Within DFT-LDA, a two-dimensional structure of antimony monophosphide (SbP) (#2) (2 layers) is found to have a DOS near E_F (about ±0.2 eV) of 0.147 states/eV per atom.
Within vdW-DF-C09, a (100)-oriented Mn2YSi2 surface (#139) (5.8 Å film) is found to have a DOS near E_F (about ±0.2 eV) of 0.808 states/eV per atom, an electron spin polarization in an energy window around E_F of -37.30 % and a highest spin moment of any atom of 2.705 μB.